DFT results

Task: estimate the RPBE on r2SCAN geometries result for the recoil ejection of Ti from the surface of initially bare TiN(100), then modified (N replaced by 2 O: 8.4 per nm²) (kick along the outward normal to the Ti atom, which has 4 Ti-O bonds to the surface and lies 0.61 Å below the highest atom, 0.71 nm² cell at 0 K) (remark: not checked against measurements; the free atom's calculated spin isn't the real one's).
Answer: frozen-atom removal energy (to take neutral Ti far away with every atom frozen) 13.82 eV

Task: estimate the r2SCAN+rVV10 on r2SCAN geometries result for the recoil ejection of GeCl from the surface of HCl-modified Ge(100) (0.8 HCl nm⁻² added to the bare p(2×2) buckled-dimer surface) (GeCl with 3 Ge-Ge bonds to the surface given a translational kick straight out along the normal, its Ge starting 2.04 Å under the highest atom, in a 1.28 nm² cell at 0 K) (remark: the same calculation in r2SCAN missed its lab check on differences between elements' cohesive energies).
Answer: frozen-atom removal energy (to take neutral GeCl far away with every atom frozen) 5.07 eV